crystal & system & method & remark & result \\
\hline
gas-phase reaction CuCl(C2Me2) → CuCl + butyne & C2Me2: 2-butyne, butyne: 2-butyne & r2SCAN-D4//PBE0-D3(BJ) & this method missed its lab check & BDE_298 206.2 kJ mol⁻¹ \\
the reaction WOCl2* → WOCl* + Cl* on W(110) & - & rev-vdW-DF2 & this method puts whole depositions too far uphill & reaction energy at infinite separation of the adsorbed species -0.90 eV \\
scission of chemisorbed Rh(CH2CHCH) into adsorbed Rh and adsorbed CH2CHCH on Al/Rh-terminated RhAl(110) & - & optB88-vdW//rev-vdW-DF2 & the same calculation in rev-vdW-DF2 missed its lab check & activation energy from the adsorbed reactant 0.87 eV \\
gas-phase dissociative ionization e⁻ + BCl2(NEtMe) → BCl2 + NEtMe⁺ (rearranged) + 2 e⁻ & - & ωB97M-V//ωB97X-D3(BJ) & not checked against measurements & thermodynamic energy threshold E_thr at 0 K 10.59 eV \\
free-standing (001) slab of polar orthorhombic (Pca21) ZrO2 with 6 cation layers & 1×2 slab, polar c axis, OH⁻ and H⁺ adsorbed on the positive and negative faces respectively, 3 of each per 53 Å² cell & HSE06 on r2SCAN+rVV10 geometries & not checked against measurements; sensitive to the arrangement of H & vacuum level difference between the polar faces (positive minus negative) 0.57 eV \\
the reaction CH3C(C)C(CH3)O* → CH3C(C)C(CH2)O* + H* on Ru(0001) & - & RPBE//rev-vdW-DF2 & - & activation energy from the adsorbed reactant 0.90 eV \\
Ni(100) slab, initially bare, with N surface coverage of 4.2 atoms per square nanometre & reaction 1/2 N2(g) → N(surface), lateral cell area of 0.96 nm² & r2SCAN+rVV10 & this method missed its lab check; its electronic state is in doubt & average ΔE of reaction over the coverage range from zero to the present coverage -1.18 eV; average reaction energy from 1.0 per nm² to this coverage -1.18 eV \\
clean amorphous InGaZnO4 surface & surface Zn atom (bonded to 3 O, and to N of the adsorbate; 1.6 Å below the adsorbate-free surface's top heavy atom; one of 2 alike) beside intact adsorbed N2H4, adsorbed at a surface density of 0.86 × 10¹⁴ per cm² & PBEsol ΔSCF on r2SCAN+rVV10 geometries & its lab check passed, but had no case like this; one small patch, and a learned potential made the glass & XPS chemical shift of Zn 2p3/2 from the substrate component 0.44 eV \\
Lu-Nb co-doped m-ZrO2 (P21/c), 3.12 cat% Lu and 3.12 cat% Nb & stress-free, Zr30LuNbO64 SQS supercell, one configuration & r2SCAN+rVV10 & - & effective CN of O 3.4; average bond length of O 2.140 Å \\
SiH2(NMe2)2 adsorbed on Ir(111), with a quarter layer of O in fcc hollows (2×2) & coverage 0.98 per nm², intact & r2SCAN+rVV10 & at best metastable, as a reacted form is lower in r2SCAN+rVV10 & min. d(H–Ir), adsorbate H to surface Ir 1.67 Å; largest change in Si–H bond distance upon adsorption 0.168 Å; largest change in Si–N bond distance upon adsorption -0.030 Å; largest change in C–N bond distance upon adsorption 0.012 Å \\
dissociative electron ionization of gaseous Mg(OAc) to rearranged OAc⁺ + Mg + 2e⁻ & - & ωB97M-V//ωB97X-D3(BJ) & not checked against measurements & thermodynamic energy threshold E_thr at 0 K 11.07 eV \\
C49 zirconium disilicide & - & DFT-r2SCAN & not checked against measurements & spin-summed Fermi surface area 12.7 Å⁻²; average carrier speed at the Fermi level 6.86 ×10⁵ m/s; Fermi-level DOS per atom 0.206 states/(eV atom) \\
non-crystalline TiO2 & reaction Ti-O + H2O → Ti-OH + H-O of one molecule with one Ti-O bond, one scissile bond of 1.88 Å selected for a low-lying transition state, with 5 O around the target Ti and 3 Ti around the leaving O, whose other bonds are at 101° and 127° to it & transition-state theory on r2SCAN+rVV10 & not checked against measurements; a learned potential made the glass; other bonds change too; may be several orders of magnitude too high; the search is unsure in glasses with a metal; the attacked bond doesn't fully break; no tunnelling or back reaction & log₁₀ k (k in s⁻¹, from the reactant complex, 25 °C) 2.1; log10 of the reaction rate per bond in s⁻¹ at 25 °C, in equilibrium with the gas at 1 bar 2.1 \\
Ca-Sn co-doped wurtzite AlN with 4.17% Ca and 4.17% Sn on the cation sites & stress-free, Al44Ca2Sn2N48 SQS supercell, one configuration & r2SCAN+rVV10 & this method missed its lab check & optical dielectric constant normal to the c-axis 4.37; optical dielectric constant along the c-axis 4.56 \\
(210) surface of antipolar orthorhombic (Pbca) HfO2 & long axis a, bare, lowest termination found & r2SCAN+rVV10 & not checked against measurements & surface energy 2.06 J/m² \\
AlN(10-10) with 1 ML OH atop surface Al and 1 ML H atop surface N (one per site) & band of the bend of NH bonded to three Al (10 modes per cell), lateral cell size 0.9 nm² & r2SCAN+rVV10 & - & harmonic freq. (intensity-weighted avg.) 939 cm-1; ω_harm (D in place of H) 716 cm-1 \\
Sb in place of one Mo atom 0.6 Å below the Si-terminated Mo3Si(110) surface & Sb relaxes off the site & RPBE on rescaled rev-vdW-DF2 geometries & the same calculation in rev-vdW-DF2 missed its lab check on pure metals & ΔE for host + SbH3(g) → host with Sb in place of one Mo + 3/2 H2(g) + Mo(s) -0.41 eV; solute segregation energy (zero at the corresponding site 4.1 Å deep, negative where this site is more stable) -2.41 eV \\
bare Cu(111) & reaction [C3H6Cl2Si]H* + RuO4 → [C3H6Cl2Si]ORuO2(OH)* at a full inhibitor layer of trichloro(propyl)silane (bound by Si(nPr)Cl3 → SiC3H7Cl2* + Cl*; 2.0 per nm²), 1.48 nm² cell, gas at 10 Pa & transition-state theory on r2SCAN+rVV10 & not checked against measurements; an unconfirmed saddle; with estimated vibrations & log10 of the first-order pre-exponential factor for reaction of the adsorbed species in s⁻¹ at 250 °C 12.3; log10(k/s⁻¹) from the adsorbed state at 250 °C 1.0 \\
the gas-phase dissociation SiMe3Cl → SiMe3 + Cl & - & PBE0-D3(BJ)//ωB97X-D3(BJ) & not checked against measurements & bond dissociation energy at 0 K 4.95 eV \\
diamond cubic elemental silicon & C interstitial defect complexed with a H interstitial defect, charge 0, C1 symmetry, local vibrational mode: the 4th highest of 7 & DFT-r2SCAN & - & Δω_harm (¹²C→¹³C at defect C) -22.4 cm-1; harmonic frequency shift on substituting ³⁰Si for ²⁸Si at a neighboring site 1.83 Å from the defect C atom -3.8 cm-1 \\
gaseous CoCl2(py) & name: dichloro(pyridine)cobalt & B2GP-PLYP-D3(BJ)//ωB97X-D3(BJ) & not checked against measurements & vertical ionization energy 9.26 eV; adiabatic IE 8.81 eV; EA_v 1.61 eV; electron affinity (adiabatic) 1.68 eV; vertical detachment energy of the anion 1.80 eV \\
β-trisilicon tetranitride & Al interstitial defect, q = +3, w/o free-carrier scattering, directional avg. & PBEsol (partly with r2SCAN force constants) + T-matrix and Boltzmann transport & the same calculation in r2SCAN missed its lab check on dopants that give free carriers; the defect's scattering is probably a little low; this method makes the pure crystal's conductivity far too high; a defect's relative effect may be much too large & critical defect concentration for a 10% drop in κ_L at 300 K 9.6e+18 per cm³; critical defect concentration for a 50% drop in κ_L at 300 K 1.5e+20 per cm³ \\
SiH(GeH3)(SiH3)–GeH3 + H2O (aqueous Si–Ge cleavage, SiGe cluster model) & associative pathway in pure water, 3 extra explicit H2O & r2SCAN-D4/SMD//B3LYP-D4 & this method missed its lab check & Gibbs energy change ΔG for forming the prereaction complex from the separated reactants at 25 °C 20.8 kJ mol⁻¹; Gibbs energy change from the separated reactants to the first intermediate (adduct) at 25 °C 108.5 kJ mol⁻¹; ΔG of the second intermediate vs. separated reactants (bond broken, new group bound to the center, 25 °C) 103.4 kJ mol⁻¹; free energy at 25 °C of the third activated complex (2 hydrogen transfers) with the separated reactants taken as zero 94.7 kJ mol⁻¹; G_rel of the product complex (25 °C, reference: infinitely separated reactants) -13.5 kJ mol⁻¹ \\
gas-phase dissociative ionization e⁻ + InMeI → InMe + I⁺ + 2 e⁻ & - & PBE0-D3(BJ)//ωB97X-D3(BJ) & not checked against measurements & thermodynamic energy threshold E_thr at 0 K 12.15 eV \\